First-principles data

Formula & Symmetry & Theory & Remark & Energy of mixing from Ta2O5 and Nb2O5 in the Cmmm structure [meV/atom] \\
\hline
ordered Ta$_{1.5}$Nb$_{0.5}$O$_5$ & Cm & optB86b-vdW & doubtful: it includes the strain energy of another functional's geometry & -0.312 \\
Nb1 O5 Ta1 & C2/m & optB86b-vdW & doubtful: it includes the strain energy of another functional's geometry & -0.051 \\